r2SCAN+rVV10 predicts that an O atom (bonded to W) of intact adsorbed WOF4 on α-cristobalite SiO2(101) surface with 4.9 single silanol groups per nm² (surface coverage 0.61 nm⁻²) has a d_O-W of 1.68 Å and a Δz above the uppermost heavy atom of the adsorbate-free surface of 3.8 Å.
r2SCAN+rVV10 gives an O atom (bonded to W, and to Si of the surface) of intact adsorbed WOCl4 on clean NiSi(010) surface (indexed in Pnma with b as the shortest axis) (surface coverage 0.89 nm⁻²) (remark: the thin slab distorts; the surface is metastable, as it has a lower form; at best metastable, as a reacted form is lower) a d_O-W of 1.82 Å, an O(adsorbate)-Si(surface) bond distance of 1.68 Å and a Δz above the uppermost heavy atom of the adsorbate-free surface of 1.5 Å.